- Fr2LiYBr6 [Fm-3m]: r2SCAN+rVV10 ΔE(VB1–VB2) 0.00 eV
- KBa2RhH8 [P-3m1]: r²SCAN ΔE(VB1–VB2) 1.79 eV
- Cs3B3Se10 [P-1]: r2SCAN+rVV10 ΔE(VB1–VB2) 0.08 eV
- RbAgPdCl6 [P312]: r2SCAN+rVV10 ΔE(VB1–VB2) 0.00 eV
- Sr3B6O11(OH)2 [P-1]: r²SCAN ΔE(VB1–VB2) 0.00 eV
- Rb3KZn2Sn2 [Pm]: r²SCAN ΔE(VB1–VB2) 0.54 eV
- PbMg6O8 [Fm-3m]: r²SCAN ΔE(VB1–VB2) 0.00 eV
- Li2CaOsO6 [P21/c]: r²SCAN ΔE(VB1–VB2) 0.00 eV
- Y3Ag3TeS8 [R-3m]: r²SCAN ΔE(VB1–VB2) 0.12 eV
- KBa4Sb3O12 [Im-3m]: r²SCAN ΔE(VB1–VB2) 0.00 eV
- C16H10N4O5 [C2/c]: r2SCAN+rVV10 ΔE(VB1–VB2) 0.06 eV
- K2LiTe2 [C2/m]: r2SCAN+rVV10 ΔE(VB1–VB2) 0.05 eV